First-principles data

## gallium monoarsenide, hydrogen at an interstitial site, -1 charge state, C_3v configuration
r2SCAN meta-GGA results
H–Ga bond length at the defect (64-site supercell, single k-point): 1.653 Å
total spin magnetic moment: 0 μ_B

## beta-trisilicon tetranitride (P63/m), silicon-site magnesium neighboring silicon-site hafnium, charge -1, C1 but nearly Cs symmetry, atom: the defect's Mg, with 4 N as neighbours
r2SCAN meta-GGA results
Einstein frequency along the stiffest axis (all other atoms fixed): 545 cm-1
Einstein wavenumber along the intermediate principal axis (all other atoms fixed): 476 cm-1
Einstein wavenumber along the softest principal axis (all other atoms fixed): 347 cm-1

## wurtzite GaN (P63mc), interstitial Ni, charge +1, spin 1/2, about Cs symmetry, nucleus: Ga with 4 N at 1.94 to 1.95 Å, 3.92 Å from the atom with the most spin, mean of 2 alike
DD-PBE0 on HSE06 geometries results
⁶⁹Ga quadrupole coupling constant: 11.9 MHz
integrated spin magnetization in the atom's Voronoi volume: 0.008 electrons

## SiO2 (amorphous, dried, strained and exposed Si, free OH: 1.4/nm²), Br atom (bonded to Si of the surface; accepting an H bond from O) of reacted HfBr4 (split into Br3Hf (on O and Si) and Br (on Si)), adsorbate coverage of 0.69 per nm²
r2SCAN ΔSCF on r2SCAN+rVV10 geometries results
remark: its lab check passed, but had no case like this; one small patch, and a learned potential made the glass; the surface is metastable, as it has a lower form; other products may be lower
Br 3d5/2 binding energy (referenced to the vacuum level of the adsorbate-free surface, calibrated to one measured line): 75.88 eV

## Ru(0001) with 4.0 Cl/nm² on the terrace, etch step *RuOCl2 + *Cl → RuOCl3(g) (the Ru is an adatom, and takes Cl from the terrace), 1.01 nm^2 surface supercell
rev-vdW-DF2//r2SCAN+rVV10 results
remark: not checked against measurements
reaction energy excluding product desorption: 0.41 eV
energy change to the adsorbed product in its lowest-energy binding mode found: -0.04 eV

## MnP-type PdSi(010) with one N adatom per surface cell, 137 Å² surface supercell
r2SCAN meta-GGA results
remark: not checked against measurements
share of surface-reflected electrons that conserve k∥: 0.61
interband reflection fraction for electrons: 0.52

## RhCl3* on Rh(211)
rev-vdW-DF2 results
remark: this method missed its lab check; some starts fell apart, so it may be short-lived
Ead (negative = bound): -6.21 eV
formation energy (reference species: Rh(s), HCl(g), H2(g)): -3.56 eV

## aqueous conversion of [In(CH2N5)(CH3N5)(OH)(H2O)3]⁺ (octahedral, singlet, ligand bound by 2 ring N, protonated at ring N) to [In(CH3N5)2(OH)2(H2O)2]⁺ (octahedral, singlet, ligand bound by 2 ring N, protonated at ring N ×2), balanced by liquid water; ligand, in any protonation state: 5-aminotetrazolate
PBE0-D3(BJ)/SMD//B3LYP-D4 with no outer waters results
remark: not checked against measurements
Gibbs energy change under standard-state conditions at 25 °C: -2.5 kJ/mol

## indium monoarsenide (F-43m), Tl_In at the (111) intrinsic stacking fault, charge state 0
r2SCAN (VASP) results
remark: not checked against measurements
E_seg at the site nearest the fault plane, negative for binding: 0.008 eV
minimum segregation energy among sites near the fault, negative if attractive: 0.000 eV
change in the fault energy per 1% of sites (of the In sites, estimated for a dilute random solution): 0.2 mJ/m²

## near-interface Si_C in SiO2/4H-SiC (polar faces), depth 0.4 Å in 4H-SiC from interface 2, C-face (000-1) 4H-SiC/SiO2, 4-fold Si-coordinated site
r2SCAN meta-GGA results
remark: one site in one model; includes a wider rearrangement of the stack; not converged with the cell's size; the same calculation in HSE06 missed its lab check
disproportionation energy U_eff for 2 D^q → D^(q+1) + D^(q−1), q = -1: -1.73 eV

## outward diffusion of H at the Al/Ir-terminated IrAl(110) surface, the most weakly bound atom of an adsorbed layer of 9.8 H atoms/nm² (5 per cell), with the others left on the surface, from its most stable site 2.15 to 4.3 Å deep to that up to 2.15 Å deep, no tunneling
rev-vdW-DF2 + harmonic transition-state theory results
remark: not checked against measurements
log₁₀(k/s⁻¹) at 200 °C: 10.5
log₁₀(k/s⁻¹) at 300 °C: 11.0
log₁₀(k/s⁻¹) at 400 °C: 11.3

## the aqueous cleavage of the Ga-Sb bond of Ga(OH)2(H2O)-SbH2 (a cluster model of GaSb) by HCl, 3 further explicit waters, etchant at 1 mol/L, its parts already together, a path on which the metal first binds the new group
LC-ωPBE-D3(BJ)/SMD//B3LYP-D4 results
remark: this method missed its lab check; the change with temperature is unreliable; the metal has fewer neighbors than in many solids, so may react far more easily than its film; the metal may hold too few waters; ωB97M-V's barriers on metals are below measured ones
log10 of the per-bond transition state theory rate in s⁻¹ at 80 °C with 1 M preformed etchant complex: 0.2